{"formula": "amorphous GaZnO_x (Ga/Zn = 1/2)", "case": "O atom (bonded to 1 Ga and 2 Zn; 3.38 Å from the defect) at an O vacancy (charge 0; the missing O was bonded to 1 Ga and 3 Zn; nearest metals Zn at 1.4 Å, Ga at 1.7 Å, Zn at 1.9 Å, Zn at 2.4 Å and Zn at 3.4 Å)", "xc": "r²SCAN", "remark": "not checked against measurements; a learned potential made the glass; with the core hole its sign may differ", "initial-state O 1s core-level binding energy shift relative to the O average in the defect-free film [eV]": -0.05, "O 1s binding energy shift without final-state effects, relative to the same atom in the absence of the defect [eV]": 0.03}
{"formula": "reconstructed OH-terminated amorphous Al₂O₃ after addition of HCl at 5.4 per nm²", "case": "recoil ejection of AlCl3 from the surface, single 5.273 eV recoil event, entire AlCl₃ fragment knocked perpendicularly away from the surface, initially held by 1 Al–O bond with its Al atom 1.57 Å lower than the highest atom, lateral cell area 1.11 nm², 0 K", "xc": "r2SCAN molecular dynamics", "remark": "may be off, as the trajectory didn't conserve energy well; a learned potential made the glass", "AlCl₃ displacement along the outward normal at t = 19.3 fs [Å]": 0.510, "AlCl₃ displacement along the outward normal at t = 41.8 fs [Å]": 1.01, "AlCl₃ displacement along the outward normal at t = 73.3 fs [Å]": 1.52, "AlCl₃ displacement along the outward normal at t = 158.8 fs [Å]": 2.00, "AlCl₃ displacement along the outward normal at t = 337.3 fs [Å]": 2.50, "AlCl₃ displacement along the outward normal at t = 464.8 fs [Å]": 3.01}
{"formula": "uncovered (110) face of tungsten", "case": "C atom (bonded to H and 2 C, and to 3 W of the surface) of intact adsorbed tricarbonyl(1,3-cyclohexadiene)ruthenium, adsorbate coverage of 0.88 per nm²", "xc": "RPBE ΔSCF on r2SCAN+rVV10 geometries", "remark": "not checked against measurements; partly dissociated, with a bond stretched by over 18%", "core-level C 1s binding-energy shift (relative to C bonded to H, 2 C and Ru in gaseous Ru(chd)(CO)3, 1.43, 1.51 and 2.22 Å from its heavy neighbours, after adding the adsorbate-free surface's work function) [eV]": -0.46}
{"formula": "amorphous phase of In-Ga-Zn-O with 1:3:2 cation stoichiometry", "case": "O atom (bonded to 2 Ga and 1 Zn at 1.82 to 1.97 Å), pristine structure from quench run 6", "xc": "HSE06 on r2SCAN geometries", "remark": "such values missed their lab check; a learned potential made the glass", "¹⁷O NMR quadrupolar coupling parameter C_Q [MHz]": 5.86}